We ran r²SCAN on the (110) surface of Fe2PtPdNi2 (space group P4/mmm) (7.4 Å film) and found that its work function is 4.72 eV.
We ran HSE on the (100) tetragonal VMo8 surface (space group No. 139) (9.3 Å thick film) and found that its work function is 3.81 eV.
When the (100) orthorhombic Ca2Ir2Ni surface (space group No. 71) (8.7 Å thick film) is calculated with r²SCAN, the work function is 3.25 eV.
When the (11-20) rhombohedral Ru2PtNi surface (space group No. 160) (8.0 Å thick film) is calculated with GGA-PBEsol, the work function is 4.81 eV.